[LAK on r2SCAN geometries] amorphous In-Ga-Zn-O (In:Ga:Zn = 5:1:6), O atom (bonded to 1 In, 1 Ga and 2 Zn; 3.09 Å from the defect) at an O vacancy (charge +2; the missing O was bonded to 4 Zn; nearest metals Zn at 2.0 Å, Zn at 2.1 Å, Zn at 2.1 Å, Zn at 2.3 Å and Ga at 3.3 Å) (remark: such values missed their lab check; a learned potential made the glass; the sign means little, as η is near 1): ¹⁷O quadrupole coupling constant (C_Q) = -2.15 MHz
[HSE06 ΔSCF on r2SCAN+rVV10 geometries] bare monoclinic-phase ZrO₂ (1̄11) substrate, C atom (bonded to 3 H and N; one of 2 alike) of intact adsorbed HNMe2, adsorbed at an areal density of 0.75/nm² (remark: not checked against measurements): C 1s CLS referenced to C bonded to 3 H and N in free HNMe2 molecule = -0.16 eV
[HISS] fluorine substituting for oxygen in amorphous indium gallium zinc oxide (In:Ga:Zn = 5:1:3), first coordination shell of the O site before defect formation: Ga 1.92 Å, Zn 2.14 Å, In 2.26 Å, In 2.28 Å (remark: a learned potential made the glass; not checked against measurements; one site in one model): Fermi level, counted upwards from the conduction band minimum, at which the ion takes two electrons and parts into a neutral O vacancy and a distant ion (charge +1) = 0.75 eV
[DFT-PBEsol] HfO₂:Ce (Pca2₁, Ce on 12.5% of cation sites), biaxially strained (+2%) (111) film, single Hf₂₈Ce₄O₆₄ SQS, coherent polarization reversal through the tetragonal structure (remark: the same calculation in r2SCAN+rVV10 missed its lab check; real films switch at far lower fields): intrinsic E_c from the steepest slope of the path (forward) = 10.9 MV/cm, E_c,int from the path's maximum slope, backward direction = 11.0 MV/cm
[RPBE//r2SCAN+rVV10] (0001)-oriented α-quartz (SiO₂) with surface fluorine at an areal density of 9.7 atoms/nm², etch step (*O)SiF3 + HF(g) + NH3(g) → *OH + NH3(g) + SiF4(g) (HF breaking the last Si-O back bond, with NH3 as the proton's relay; once the site has reacted with 1 HF), 1.44 nm² supercell (remark: not checked against measurements): total adsorption energy of the two co-adsorbed reactants (negative for exothermic adsorption) = -0.41 eV, ΣE(isolated products) − ΣE(isolated reactants) = -0.73 eV, energy change on forming the adsorbed products from the separated reactants = -0.75 eV, energy to remove the two co-adsorbed product molecules to the gas phase = 0.02 eV
[r2SCAN+rVV10] hydroxylated α-Al2O3(0001), with 15.3 bridging OH per nm², C atom (in C5H5Co; bonded to H, 2 C and Co; one of 5 alike) of the adsorbed product of the step O-H* + CoCp2 → O-Co(C5H5)* + CpH, coverage 0.73 per nm² (remark: the program warned about the relaxation's electronic state; the product may have lower forms): bond distance R(C–H) = 1.08 Å, lower end of the C–C bond-length range = 1.41 Å, longest C–C bond = 1.42 Å, bond distance R(C–Co) = 2.32 Å, height relative to the topmost heavy atom of the surface before adsorption = 3.3 Å
[LAK on r2SCAN geometries] a-Ga-Zn-O (cation ratio Ga:Zn = 2:1), O atom (bonded to 3 Ga; 3.20 Å from the defect) at interstitial H (charge -1; as H on metal; nearest metals Ga at 1.6 Å, Zn at 1.9 Å, Ga at 3.0 Å, Ga at 3.3 Å and Ga at 3.6 Å) (remark: such values missed their lab check; a learned potential made the glass; usually not the lowest form at this charge; includes a lasting rearrangement of the glass): ¹⁷O quadrupole coupling constant (C_Q) = 5.07 MHz
[rev-vdW-DF2] Ru(dmpd) adsorbed on Ru(10-15) precovered with 13.3 O per nm², 1.35 nm² cell, dmpd: 2,4-dimethylpentadienyl (remark: this method missed its lab check on clean surfaces; the search may have missed a lower arrangement of the layer; it binds differently on the clean surface): change in adsorbate binding energy from the clean surface (positive = weakened, negative = strengthened) = 1.97 eV
[DFT-r2SCAN] Si DB backed by three Si atoms near the Si(001)/HfSiO₄ interface, 0.5 Å into the Si from interface 2, the lower (001) face of Si against HfSiO4, total charge 0, reaction: Si• + HCl → Si-Cl + H (remark: one path at one site in one model; the released atom ends up bonded, not free; not checked against measurements): reaction energy, ΔE = -1.32 eV
[DFT-r2SCAN] Mo1 N1 (Pnma, orthorhombic), Cr diffusion by exchange with a vacancy, Mo-site substitution plus Mo vacancy, b < c < a cell convention (remark: not checked against measurements; the perfect host can distort, which makes this less sure): impurity–vacancy binding energy (positive if attractive) = 0.21 eV
[HISS] an O vacancy near the interface of Al2O3 on Al0.25Ga0.75N(0001), 0.8 Å into the amorphous Al2O3 from interface 1, the Ga face, (0001), of Al0.25Ga0.75N against Al2O3, at a site bonded to 2 Al + 1 Ga (remark: one site in one model; a lower structure may be missing; the same calculation in HSE06 missed its lab check): effective correlation energy U_eff at charge state +1 = -0.21 eV
[r2SCAN+rVV10//rev-vdW-DF2] solid Ta(C8H16N2)(C5Me5)(NHtBu) (C8H16N2 has SMILES C=C([N-]C(C)C)[N-]C(C)C), molecular solid crystallizing in P21/c, primitive cell containing 4 formula units (remark: the same calculation in rev-vdW-DF2 missed its lab check on differences between like compounds): sublimation energy at 0 K without ZPE = 139.9 kJ/mol, estimated sublimation enthalpy ΔH_sub at 298 K (static ΔE_sub − 2RT) = 135.0 kJ/mol
[DFT-HSE06] 4H-SiC, Cl on the C site next to vanadium on the Si site, 4H polytype, charge +2, spin 1, on the quasi-cubic site of C and the quasi-cubic site of Si, about C3v symmetry, nucleus: Si with 4 C at 1.89 to 1.96 Å, 4.37 Å from the atom with the most spin: N↑ − N↓ in the atom's Voronoi cell = -0.003 electrons, local s-channel spin population (PAW-sphere projection) = -0.001 electrons, local p-channel spin population (PAW-sphere projection) = -0.003 electrons
[TASK on r2SCAN geometries] I-doped CdTe (F-43m, 2.3×10²⁰ cm⁻³, 1.56% of Te sites substituted), ordered doping with neutral centers, lattice parameters constrained to undoped r2SCAN+rVV10 values, excluding spin-orbit coupling (remark: not checked against measurements): band velocity at E_F normalised to the undoped value after correction for band folding by the dopant array = 0.99, Bloch character of the unfolded band at the Fermi energy = 98 %, relative I weight in the band's Fermi-surface states = 0.7 %, replaced-atom character of the undoped band at the Fermi surface = 0.8 %
[optB88-vdW//rev-vdW-DF2] the reaction 12 ScSi(s) + [Sc(N(CH3)2)3]2(g) → 8 ScH2(s) + 6 ScN(s) + 12 SiC(s) + 10 H2(g) (remark: this method missed its lab check, putting depositions too far uphill): reaction energy (electronic) = -20.53 eV, Gibbs free energy of reaction at 200 °C and 1 bar partial pressure of each gas = -27.10 eV, Gibbs free energy of reaction at 300 °C and 1 bar partial pressure of each gas = -27.67 eV, Gibbs free energy of reaction at 400 °C and 1 bar partial pressure of each gas = -28.29 eV
[DD-r2SCAN] diamond (C), B substitutional next to a single vacancy, spin magnetic moments of 1 and 0 μB in charge states -2 and -3, respectively (remark: the pair isn't bound at some charges; an unsure charge correction): (−3/−2) level relative to the valence band maximum = 5.30 eV, (−3/−2) level's depth below the conduction band minimum = 0.29 eV
[HISS + one-dimensional multiphonon theory with HSE06 coupling] cubic Y₂O₃, Ti on the Y site, Y site surrounded by 6 O atoms averaging 2.28 Å away, m_tot(q = +1) = 0 μB, m_tot(q = 0) = 1 μB (remark: other routes probably dominate; such values missed their lab check badly, and real capture can be far faster): direct multiphonon electron capture cross-section at 300 K, charge state +1 = 5.4e-17 cm²
[RPBE on r2SCAN geometries] substitutional Mg on the Nb site in amorphous Ni₆₀Nb₄₀, site-averaged (remark: not checked against measurements; a learned potential made the glass; only 2 sites gave a value): formation energy of the substitutional atom, bulk Mg and Nb references = 0.31 eV
[harmonic transition-state theory on RPBE//rev-vdW-DF2] the reaction SiCl4* → SiCl3* + Cl* on Si-terminated tetragonal MoSi2(112) precovered with 3.6 (Cp) per nm², 1.65 nm² cell (remark: the barrier may be too high, as the path starts above the reactants' lowest state; the layer rearranges into a higher form than its reference, and a lower one may exist; the search may have missed a lower arrangement of the layer; the saddle is mainly another motion than the bond's breaking; may be too fast, as any rise to the separated fragments isn't counted): log10(s_r) at 300 °C, with s_r the reactive sticking coefficient without blocking by the layer = -44.2
[r2SCAN+rVV10] amorphous GaF3, reaction Ga(PMe3)* + PMe3(g) → Ga(PMe3)2* at a top Ga atom (originally bonded to 5 F), 1.39 nm² cell (remark: not checked against measurements; a state may be metastable; one site of one small amorphous model): ΔE_uptake of the ligand = -1.87 eV
[LAK on r2SCAN geometries] amorphous In-Ga-Zn-O (In:Ga:Zn = 1:1:2), O atom (bonded to 3 In and 1 Zn at 1.90 to 2.52 Å), no defects, quench #8 (remark: such values missed their lab check; a learned potential made the glass): ¹⁷O quadrupole coupling constant (C_Q) = -1.95 MHz
[PBEsol on HSE06 geometries] ordered Hf₀.₅Zr₀.₅O₂ (Pc, monoclinic), La on the Hf site next to Si on the Hf site, polar orthorhombic phase, Hf and Zr in alternate (001) planes, charge 0, spin 1/2, about C1 symmetry, nucleus: Zr with 7 O at 2.06 to 2.33 Å, 2.17 Å from the atom with the most spin (remark: a lower, rearranged state exists; the isotropic part is numerically unsure by about 3 MHz; the isotropic part lacks core polarization): ⁹¹Zr isotropic hyperfine coupling constant = 0.55 MHz
[HSE06 on r2SCAN geometries] AlN (P63mc), Co on Al's site at the threading mixed (a+c) dislocation, Burgers vector 1/3⟨11-23⟩, line along [0001], glide plane (1-100), lowest core structure found, one defect per 10.0 Å of line (remark: not checked against measurements): Fermi level above the bulk VBM at which the defect in the bulk changes between charge states -1 and -2 = 5.55 eV
[DFT-PBEsol] clean Si₀.₅Ge₀.₅(001)-2×1, band of the antisymmetric deformation of CH3 bonded to Si (2 modes per cell) at the reacting site after the step SiH3CH3(g) → SiH2CH3* + H* (at the two atoms of one dimer (bare Si and bare Si)), 2.5 nm² supercell (remark: not checked against measurements; the product may have lower forms; rough, from few k-points): IR intensity per cell summed over both in-plane directions = 26 km/mol